According to DFT-LDA, BaIrRhO6 (P312) (+0.5% uniaxial strain along [0001]) has a DOS within ~0.2 eV of E_F of 0.672 states/eV per atom, a ΔE vs. the undeformed cell of 0.087 meV atom⁻¹ and a uniaxial stress (tension positive) of 0.360 GPa.

According to DFT (PBEsol), Pt4NiPd3Si4 (I-42m) has an average volume per atom of 13.9 Å³/atom.

According to DFT-LDA, PbSeSnTe (R3m) has an average volume per atom of 28.7 Å³/atom.

According to DFT (PBEsol), Al2BeP4Si (I-42m) has a Debye temperature from elastic constants of 595.2 K.

At the DFT (PBEsol) level, BiGaO6Sr2 (C2/m) (on the lattice of Sr2AuBiO6) shows a wavenumber of the lowest-lying optical phonon at the Brillouin zone centre (negative if imaginary) of 63.71 1/cm.

According to DFT (PBEsol), As2Mg (I4122) (at 3 GPa) has a calculated lowest direct bandgap of 0.739 eV.

According to r2SCAN meta-GGA, CsTlZrF6 (P312) has a wavenumber of the lowest-lying optical phonon at the Brillouin zone centre (negative if imaginary) of -34.90 1/cm, an average ε_∞ of 2.139, a static refractive index n(0) averaged over directions of 1.463 and a signed birefringence (n_ε − n_ω) of -0.079.

According to r2SCAN meta-GGA, In3N2P (P3m1) (+1% uniaxial strain along [11-20]) (remark: without LO-TO splitting) has a highest phonon wavenumber at q = 0 (without LO–TO splitting) of 548 1/cm.

According to r2SCAN+rVV10, GaNbO4 (gallium orthoniobate) (C2/m) (+3% biaxial strain in the (010) plane) has a ΔE vs. the undeformed cell of 19.94 meV atom⁻¹ and a mean in-plane stress σ_∥ (positive = tensile) of 7.978 GPa.

At the r2SCAN meta-GGA level, S3Sn2Sr (C2/m) shows a lattice constant a of 7.229 Å, a b-axis length of 12.55 Å, a lattice parameter c of 4.182 Å, a ρ_calc of 4.519 g/cm³, an average nearest-neighbor distance of 2.937 Å and an average bond length from S to its 6 closest atoms of 2.955 Å.

At the HSE06 hybrid DFT level, ordered TiS0.5SeTe0.5 (P3m1) shows a DOS within ~0.2 eV of E_F of 0.236 states/eV per atom.

According to r2SCAN+D3(BJ), P2Te5 (C2/m) has a calculated band gap of 0.00 eV.